{"formula": "clean (0001) surface of β-Si₃N₄", "case": "surface N atom (bonded to 2 Si, and to Mg of the adsorbate; 0.3 Å below the adsorbate-free surface's top heavy atom; one of 2 alike) beside reacted MgCp2 (split into C5H5Mg (on N and Si) and C5H5 (on Si)), θ = 0.67 nm⁻²", "xc": "PBEsol ΔSCF on r2SCAN+rVV10 geometries", "remark": "its lab check passed, but had no case like this; the surface is metastable, as it has a lower form; other products may be lower", "BE(N 1s) relative to E_vac of the surface prior to adsorption (single-line experimental calibration) [eV]": 401.75, "ΔE_B(N 1s) relative to the substrate line [eV]": -1.06}
{"formula": "(OH + H)/Si(100)-(2×1) (one pair per dimer, all OH on one side of the row)", "case": "N atom (in C6H19AlN3; bonded to 2 C and Al) of reacted Al(NMe2)3 (turned into C6H19AlN3 (with H from the slab, on O)), θ = 0.85 nm⁻²", "xc": "r2SCAN ΔSCF on r2SCAN+rVV10 geometries", "remark": "its lab check passed, but had no case like this; the surface is metastable, as it has a lower form; other products may be lower", "BE(N 1s) relative to E_vac of the surface prior to adsorption (single-line experimental calibration) [eV]": 402.53}
{"formula": "amorphous HfO2 with 6.7 OH per nm²", "case": "N atom (bonded to 2 H and C, and to Hf of the surface) of intact adsorbed tBuNH2, coverage 0.84 per nm²", "xc": "PBEsol ΔSCF on r2SCAN+rVV10 geometries", "remark": "its lab check passed, but had no case like this; one small patch, and a learned potential made the glass", "BE(N 1s) relative to E_vac of the surface prior to adsorption (single-line experimental calibration) [eV]": 404.15}
{"formula": "H-terminated Ge(100)-(2×1) (one H per dimer atom)", "case": "N atom (in C6H18N3Ti; bonded to 2 C and Ti; one of 3 alike) of the adsorbed product of the step Ge-H* + Ti(NMe2)4 → Ge-Ti(NMe2)3* + HNMe2, θ = 0.78 nm⁻²", "xc": "r2SCAN ΔSCF on r2SCAN+rVV10 geometries", "remark": "its lab check passed, but had no case like this; the product may have lower forms", "BE(N 1s) relative to E_vac of the surface prior to adsorption (single-line experimental calibration) [eV]": 402.90}
{"formula": "bare Cu(111)", "case": "N atom (in NO2; bonded to 2 O) of reacted HNO3 (split into NO2 (on Cu) and OH (on Cu)), coverage 1.14 per nm²", "xc": "PBEsol ΔSCF on r2SCAN+rVV10 geometries", "remark": "other products may be lower", "E_B(N 1s) (E_F = 0, calibrated to one experimental line) [eV]": 400.65}
{"formula": "Ir(111) surface with a 1/4 ML (2×2) oxygen overlayer in fcc hollow sites", "case": "N atom (in C3H9AlN; bonded to 3 C and Al) of reacted AlH3(NMe3) (split into C3H11AlN (on Ir and O) and H (on Ir)), θ = 0.98 nm⁻²", "xc": "r2SCAN ΔSCF on r2SCAN+rVV10 geometries", "remark": "its lab check passed, but had no case like this; other products may be lower; the hole is probably overscreened in this small cell", "E_B(N 1s) (E_F = 0, calibrated to one experimental line) [eV]": 401.59}
{"formula": "W(110), with half a layer of O in threefold hollows (2×1)", "case": "N atom (in NH2; bonded to 2 H, and to 2 W of the surface) of the adsorbed product of the step NH3 → NH2* + H* (NH3 dissociates at a bond to H), coverage 0.88 per nm²", "xc": "RPBE ΔSCF on r2SCAN+rVV10 geometries", "remark": "its lab check passed, but had no case like this; the product may have lower forms", "E_B(N 1s) (E_F = 0, calibrated to one experimental line) [eV]": 398.24}
{"formula": "AlN(10-10) (clean surface)", "case": "N atom (bonded to 2 C and Hf, and to Al of the surface; one of 3 alike) of intact adsorbed Hf(NEtMe)4, θ = 0.59 nm⁻²", "xc": "PBEsol ΔSCF on r2SCAN+rVV10 geometries", "remark": "its lab check passed, but had no case like this; partly dissociated, with a bond stretched by over 18%; at best metastable, as a reacted form is lower", "BE(N 1s) relative to E_vac of the surface prior to adsorption (single-line experimental calibration) [eV]": 403.49, "ΔE_B(N 1s) relative to the substrate line [eV]": 2.13}